| formula | symmetry | system | theory | remark | result |
|---|---|---|---|---|---|
| orthorhombic ordered Na$_{2}$Zn$_{0.5}$Cd$_{0.5}$S$_{2}$ | I222 | (001)-oriented surface, 5.4 Å film | r²SCAN | - | ionization energy 5.1 eV |
| hexagonal ordered W$_{0.5}$Mo$_{0.5}$N | P6$_{3}$/mmc | neutral H interstitial (H$_{i}$), 32-atom cell | optB86b-vdW | - | density of states within about 0.4 eV of the Fermi level 0.401 states/eV per atom |
| orthorhombic YSc$_{3}$In$_{2}$N$_{6}$ | Pmm2 | neutral Sc antisite on the In site (Sc$_{In}$) (site 2 of 2), 24-atom cell | GGA-PBE | - | calculated widest gap near the Fermi level 0.872 eV; calculated gap between filled and empty levels 0.872 eV |
| orthorhombic ordered Mg$_{0.5}$CdZn$_{0.5}$SO | Amm2 | - | r²SCAN | - | calculated widest gap near the Fermi level 1.618 eV; calculated gap between filled and empty levels 1.618 eV |
| trigonal ScInSe$_{3}$ | P3m1 | sheet, 2 layers | rev-vdW-DF2 | doubtful: the k-mesh, or the interpolation on it, may be too coarse | work function 4.1 eV |
| M'-type yttrium orthotantalate | - | (010)-oriented surface, 5.5 Å film | GGA-PBE | - | ionization energy 7.6 eV |
| monoclinic Sc$_{2}$InN$_{3}$ | C2/m | (100)-oriented surface, 14.2 Å film | GGA-PBE | doubtful: so small a gap may close between the k-points | calculated band gap 0.0 eV |
| beta-NaFeO2-type magnesium silicon nitride | - | neutral Mg vacancy (V$_{Mg}$), 32-atom cell | r²SCAN | doubtful | largest spin moment on one atom 0.474 μB |
| Zr2TaC2N | I4/mmm | Sn substituting for Zr, 1 in 10 | r²SCAN | - | density of states within about 0.4 eV of the Fermi level 0.267 states/eV per atom |
| 4H-carborundum | - | Sb-for-Si substitution (Sb$_{Si}$) (site 1 of 2), 1 in 16 | PET-OMat-S (machine-learned potential) | - | substitution energy 3.6 eV |
| hexagonal MoP (molybdenum monophosphide) | P6$_{3}$/mmc | (10$\bar{1}$0)-oriented surface, 5.5 Å film | GGA-PBEsol | - | work function 4.8 eV |
| tetragonal ordered Sr$_{2}$TiTa$_{0.5}$Nb$_{0.5}$O$_{6}$ | I4/mmm | - | MACE-MPA-0 (machine-learned potential) | - | bulk modulus 172 GPa |